First-principles data

Q: What does PBEsol give for the band of the Si-H stretch of SiH bonded to three Si (one mode per cell) at the reacting site after the step PH3(g) → PH2* + H* (at two neighbouring top atoms (bare Si and bare Si)) on H-terminated Si(111) (apart from the reaction site) (1.2 nm² surface cell) (remark: the product may have lower forms)?
A: The average bond length for the stretching mode is 1.508 angstrom.

Q: What does HSE06 give for S on O's site in cubic SrTiO3 (Pm-3m)?
A: The minimum S–O interatomic distance in charge state +4 is 1.57 angstrom, the magnitude of the S displacement from its lattice site for defect charge +4 is 0.11 angstrom, the minimum S–Ti interatomic distance in charge state 0 is 2.25 angstrom and the magnitude of the S displacement from its lattice site for defect charge 0 is 0.21 angstrom.

Q: What does ωB97M-V/SMD//B3LYP-D4 give for the first activated complex in the rupture of the Si-O bond of the SiO₂ model cluster Si(OSiH₃)₃-OSiH₃ by the combined action of HF and H₃O⁺ in aqueous medium (3 further explicit waters, etchant at 1 mol/L, its parts already together, associative path; at this point: Si-F forms and 2 H transfers)?
A: The bond order (Wiberg) of the Si–O linkage to the departing fragment is 0.57, the net atomic charge of the silicon centre from intrinsic atomic orbitals is 1.89 e, the IAO partial charge of the leaving oxygen atom is -0.98 e and the Wiberg index for the partially formed Si-F bond is 0.23.

Q: What does TASK give for hydrogen interstitial near the interface between monoclinic HfO₂(001) and amorphous SiO₂ (d = 0.9 Å from interface 1 into a-SiO₂, bonding: 1 O (q = +1), 1 Si (q = -1)) (remark: one site in one model; one charge is only metastable; the H stays a proton, with its electrons on the stack's own atoms; the same calculation in HSE06 missed its lab check)?
A: The defect level (+1/0) measured from the valence band edge of monoclinic HfO₂ is 5.73 eV.

Q: What does LAK + Boltzmann transport with a constant relaxation time give for ZrTi2H4 (Fd-3m) (r2SCAN structure) (remark: the same calculation in r2SCAN missed its lab check on Hall coefficients for a constant mean free path; its Fermi surface is small, so slight doping could change this greatly)?
A: The weak-field ordinary Hall coefficient at 295 K is 104 ×10⁻¹⁰ m³/C.

Task: estimate the PBE0-D3(BJ)/SMD//B3LYP-D4 with 12 explicit outer waters result for the dissociation CH₂N₄ ⇌ CHN₄⁻ + H⁺ in water (ligand, in any protonation state: tetrazolate) (remark: the method's mean absolute error on like measurements is 1.6 log units).
Answer: acid ionization constant (pK_a) at 25 °C 3.9

Task: estimate the a collision-limit estimate on ωB97M(2)//PBE0-D3(BJ) with Lindemann falloff result for the gas-phase reaction Al(N(CH3)2)2(MeCp) → Al(N(CH3)2)(MeCp) + N(CH3)2 (remark: not checked against measurements).
Answer: log10 of the upper limit to the rate constant in s⁻¹ at 300 °C in 100 Pa of N₂ -12.3

Task: estimate the HSE06 on r²SCAN geometries result for an In atom (bonded to 5 O; 2.50 Å from the defect) at interstitial H (charge -1; as a hydroxyl; nearest metals Zn at 2.3 Å, Zn at 2.3 Å, In at 2.5 Å, Zn at 2.6 Å and Zn at 2.6 Å) in a-In-Zn-O (cation ratio In:Zn = 1:5) (remark: such values missed their lab check, which had only other elements; a learned potential made the glass; it may ionize in a larger cell; metals trap two of the electrons, and in HSE06 such forms are almost never as stable as charge +1; includes a lasting rearrangement of the glass).
Answer: ¹¹⁵In quadrupolar coupling constant C_Q 178 MHz